HSE06 predicts that CaIn₂Ge₂ [P3̄m1, no. 164] has a calculated energy gap including spin-orbit interaction of 0.00 eV.
r2SCAN gives WRu₃ [P6̄m2, no. 187] a calculated energy gap including spin-orbit interaction of 0.00 eV.
HSE06 gives Ca₂AuBi [P4/mmm, no. 123] a calculated energy gap including spin-orbit interaction of 0.00 eV.
r2SCAN predicts that NaHg₂ [P6/mmm, no. 191] has a calculated energy gap including spin-orbit interaction of 0.00 eV. In experiments on it, the band gap is 0 eV (hexagonal, a metal, no gap).
HSE06 gives BaPd2InSb [P4/nmm] a calculated energy gap including spin-orbit interaction of 0.00 eV.
r2SCAN gives Sn5As4P [I4/mmm] a calculated energy gap including spin-orbit interaction of 0.00 eV.
r2SCAN predicts that Mg₈PdSn₂ [Immm, no. 71] has a calculated energy gap including spin-orbit interaction of 0.00 eV.
r2SCAN predicts that Ba₈SrAu₄ [C2/m, no. 12] has a calculated energy gap including spin-orbit interaction of 0.00 eV.
r2SCAN predicts that Hf₃Nb₂Ir₃ [P6₃/mcm, no. 193] has a calculated energy gap including spin-orbit interaction of 0.00 eV.
r2SCAN gives Nb₂CoPt [P4/mmm, no. 123] a calculated energy gap including spin-orbit interaction of 0.00 eV.
r2SCAN predicts that Sc3PtGa3Ge2 [P-62m] has a calculated energy gap including spin-orbit interaction of 0.00 eV.
r2SCAN predicts that Gd₃Sn₇ [Cmmm, no. 65] has a calculated energy gap including spin-orbit interaction of 0.00 eV.
HSE06 predicts that Tl₂F₅ [C2/c, no. 15] has a calculated energy gap including spin-orbit interaction of 0.00 eV.
r2SCAN gives CaAu₂Si [Cmcm, no. 63] a calculated energy gap including spin-orbit interaction of 0.00 eV.
r²SCAN+rVV10 predicts that BaGe₂Te₄ [I4/m, no. 87] has a calculated energy gap including spin-orbit interaction of 0.00 eV.
r2SCAN predicts that La₃IrZn [Fmmm, no. 69] has a calculated energy gap including spin-orbit interaction of 0.00 eV.
HSE06 gives In₅Sn₂Bi [Pbam, no. 55] a calculated energy gap including spin-orbit interaction of 0.00 eV.
r2SCAN predicts that ThMgSi₂ [I4₁/amd, no. 141] has a calculated energy gap including spin-orbit interaction of 0.00 eV.
r²SCAN+rVV10 predicts that BaIn₆Bi₂ [P4/mmm, no. 123] has a calculated energy gap including spin-orbit interaction of 0.00 eV.
r2SCAN gives SrTiIr₂Al [I4̄m2, no. 119] a calculated energy gap including spin-orbit interaction of 0.00 eV.
r2SCAN predicts that ZnPt₂AuO₆ [Cmmm, no. 65] has a calculated energy gap including spin-orbit interaction of 0.00 eV.
r2SCAN predicts that Ca₂Pd₂Au [C2/c, no. 15] has a calculated energy gap including spin-orbit interaction of 0.00 eV.
r2SCAN predicts that Ti₅Bi [P6̄2m, no. 189] has a calculated energy gap including spin-orbit interaction of 0.00 eV.
r2SCAN gives La₂Pt₉In [Cmmm, no. 65] a calculated energy gap including spin-orbit interaction of 0.00 eV.
r2SCAN predicts that BaPt₂AlSn [P2₁/m, no. 11] has a calculated energy gap including spin-orbit interaction of 0.00 eV.
r2SCAN predicts that MoNiPt [Imm2, no. 44] has a calculated energy gap including spin-orbit interaction of 0.00 eV.
r2SCAN predicts that Y₁₂Co₆Sn [Im3̄, no. 204] has a calculated energy gap including spin-orbit interaction of 0.00 eV.
r²SCAN+rVV10 predicts that 3R-tantalum carbosulfide has a calculated energy gap including spin-orbit interaction of 0.00 eV.
HSE06 predicts that Na₄NiU₃N₈ [C2/m, no. 12] has a calculated energy gap including spin-orbit interaction of 2.06 eV.
r2SCAN gives NiAuGa [Cmcm, no. 63] a calculated energy gap including spin-orbit interaction of 0.00 eV.
r2SCAN gives Ti₁₀CoSb₅ [I422, no. 97] a calculated energy gap including spin-orbit interaction of 0.00 eV.
HSE06 predicts that Cu6TaVS8 [P-4m2] has a calculated energy gap including spin-orbit interaction of 2.14 eV.